Calculated properties

Crystal  Symmetry  Theory  Result
Na4Nd3TmS8  R-3m  DFT-r2SCAN  electron effective mass 0.63 m_e
Pd2US4  I4_1/a  r2SCAN shifted to the HSE06 gap  ordinary refractive index at 589 nm 3.94; real part of the refractive index for E ∥ c at 589 nm 3.49
CoIrAl2  Fm-3m  DFT-r2SCAN  avg. Bader charge (Co) -0.81 e; avg. Bader charge (Ir) -3.54 e; avg. Bader charge (Al) 2.18 e
AgAsO3  C2/c  DFT-r2SCAN  n(Ag 4d) per atom summed over filled states 9.9; Ag 4d-band center vs. VBM (occupied states) -1.36 eV; n(As 4s) per atom summed over filled states 0.6; As 4s-band center vs. VBM (occupied states) -10.06 eV; n(As 4p) per atom summed over filled states 1.2; As 4p-band center vs. VBM (occupied states) -6.15 eV